{"compound": "La4InGa3O12", "space_group": "P-1", "method": "SevenNet-l3i5 (machine-learned potential)", "heat of formation [eV/atom]": -2.63}
{"compound": "In2Sb4S8ClF", "space_group": "Cm", "method": "SevenNet-0+D3(BJ) (machine-learned potential)", "heat of formation [eV/atom]": -0.70}
{"compound": "Hg2SnGeAs3P", "space_group": "P1", "method": "PBEsol", "heat of formation [eV/atom]": 0.02}
{"compound": "Ba2NF", "space_group": "R-3m", "method": "PBEsol+D3(BJ)", "remark": "doubtful: it includes the strain energy of another functional's geometry", "heat of formation [eV/atom]": -1.86}
{"compound": "Nb3VO10", "space_group": "Pm", "method": "r²SCAN+D3(BJ)", "heat of formation [eV/atom]": -2.75}
{"compound": "CaTiIr2Ge", "space_group": "I-4m2", "method": "r2SCAN", "heat of formation [eV/atom]": -0.75}
{"compound": "Sc4AgCu", "space_group": "P4/mmm", "method": "HSE06", "remark": "doubtful: it includes the strain energy of another functional's geometry", "heat of formation [eV/atom]": -0.16}
{"compound": "In3Ga5Al2P6As4", "space_group": "C2", "method": "PBEsol", "remark": "doubtful: it relaxed to a cell whose proportions differ from the given one's by over 8%", "heat of formation [eV/atom]": -0.32}
{"compound": "Pb2SBr2", "space_group": "Cmcm", "method": "r²SCAN+rVV10", "heat of formation [eV/atom]": -1.02}
{"compound": "TaNb3Ni4Pt4", "space_group": "Pmm2", "method": "optB88-vdW", "remark": "doubtful: it includes the strain energy of another functional's geometry", "heat of formation [eV/atom]": -0.49}
{"compound": "Zr6Al2P", "space_group": "P-62m", "method": "HSE06", "heat of formation [eV/atom]": -0.71}
{"compound": "Cd2SnGePSb3", "space_group": "P1", "method": "PBEsol", "heat of formation [eV/atom]": 0.02}